Sr2TaNb4CO8 [Imma], close pair
functional: r²SCAN+SOC
remark: doubtful: it includes the strain energy of another functional's geometry
interaction energy of the pair (negative for attraction): 1.500 eV